r²SCAN predicts that Ca2LaV2O7 (Cmc2_1, no. 36) has a ΔE_f of -3.2 eV atom⁻¹.

r²SCAN predicts that the Cr2B9P13(010) surface (Amm2, no. 38) has an E_vac − E_VBM of 5.3 eV.

GGA-PBEsol gives V2RuB2 (Pmmn, no. 59) a computed bandgap of 0.0 eV.

G0W0 with spin-orbit coupling predicts that ordered Tl3CdBr1.5Cl3.5 (Cm, no. 8) has a computed bandgap of 3.6 eV.

r²SCAN predicts that the Zr2Mo3C5(10-12) surface (P6_3/mmc, no. 194) has a surface energy σ of 2.6 J/m².

r2SCAN+rVV10 predicts that Al2TeS2 (I41md) has a ΔE_f of -1.0 eV atom⁻¹.

r²SCAN predicts that La2YThN4 (P2/c, no. 13) has a density of 7.89 g/cm^3, an E_compound − E_competing phases of 21 meV/atom, a cohesive energy of the solid of 6.35 eV atom⁻¹ and a D(E_F) of 0.20 per eV per atom.

r2SCAN+U gives Y7TiGeW7O32 (P1, no. 1) a ΔE_f of -2.9 eV atom⁻¹.

r²SCAN gives Sn9Sb6OSe2 (P1) a density of 5.98 g/cm^3, an E_compound − E_competing phases of 118 meV/atom, a cohesive energy of the solid of 3.07 eV atom⁻¹ and a D(E_F) of 0.22 per eV per atom.

r²SCAN predicts that Pt3AuPb4 (P-3m1, no. 164) has a ΔE_f of -0.2 eV atom⁻¹.

r²SCAN predicts that Ca3Lu3Ni16Ge7 (R3m) has an average volume per atom of 14 Å³ per atom.

r²SCAN gives Ta2WAu (P42/mmc) an average volume per atom of 17 Å³ per atom.

r²SCAN predicts that CoNi12Ga3 (Im-3m) has a K_0 of 206 GPa.

r2SCAN+rVV10 predicts that SrLu2Hf4S12 (P-31m, no. 162) has a shear modulus G of 25 GPa and an elastic modulus (E) of 62 GPa.

r2SCAN+rVV10 gives CsRu4GaAl2Ge (P4/nmm, no. 129) a density of 7.59 g/cm^3, an E_compound − E_competing phases of 112 meV/atom, a cohesive energy of the solid of 5.04 eV atom⁻¹ and a D(E_F) of 0.73 per eV per atom.

r²SCAN predicts that ZrSnO4 (P2/c, no. 13) has a shear modulus G of 79 GPa.

r²SCAN predicts that TiW4C5 (P6_3/mmc, no. 194) has a density of 13.63 g/cm^3, an E_compound − E_competing phases of -3 meV/atom, a cohesive energy of the solid of 7.82 eV atom⁻¹ and a D(E_F) of 0.12 per eV per atom.

r2SCAN+rVV10 predicts that the Au3VTe4(311) surface (P-43m, no. 215) has a surface energy σ of 0.5 J/m².

r²SCAN predicts that PaGe (P6_3/mmc, no. 194) has a ΔE_f of -0.4 eV atom⁻¹.

r2SCAN+rVV10 predicts that CsAsS (R-3, no. 148) has an average volume per atom of 36 Å³ per atom.

r2SCAN+U gives MgFeO2 (Pmma, no. 51) an average volume per atom of 10 Å³ per atom.

HSE gives Zn5Al18O32 (R3m, no. 160) a computed min. direct gap of 5.56 eV, a density of 4.26 g/cm^3 and an E_compound − E_competing phases of 37 meV/atom.

r²SCAN predicts that CsHf3N4 (P63/mmc) has a shear modulus G of 90 GPa and an elastic modulus (E) of 225 GPa.

r2SCAN+rVV10 predicts that the (012) surface of BaAc2GeSe2 (Pmma) has a surface energy σ of 0.8 J/m².

r²SCAN predicts that Sc2Hf6N9 (P-31m) has a ΔE_f of -1.9 eV atom⁻¹.

r2SCAN+rVV10 predicts that K5Bi4SbSe2S8 (R-3m) has a K_0 of 44 GPa.

r2SCAN+rVV10 predicts that ThO (Fm-3m) has a magnetic moment per atom of 0.0 μ_B/atom.

GGA-PBEsol predicts that Ca2AgSi2 (C2/m, no. 12) has a K_0 of 64 GPa.

r²SCAN predicts that Tl2GeF6 (R-3m) has an area-weighted mean surface energy from the Wulff construction of 0.13 J/m², a percentage area of the main crystallographic form in the equilibrium habit of 44 %, a flatness of the equilibrium crystal habit of 1.16, a crystal elongation from the Wulff construction of 1, an equilibrium crystal shape (ECS) sphericity Ψ of 0.87 and an energy of formation for a particle 5 nanometres in size of -2.440 eV atom⁻¹.

GGA-PBEsol predicts that HfCu6Ga2Al2Ge2 (Immm, no. 71) has an average volume per atom of 14 Å³ per atom.

r2SCAN+rVV10 gives CrSn2O4(PO4)2 (Pbcn, no. 60) a magnetic moment per atom of 0.0 μ_B/atom.

r²SCAN gives Pd6Cu4Au6B (Im-3m) a ΔE_f of -0.2 eV atom⁻¹.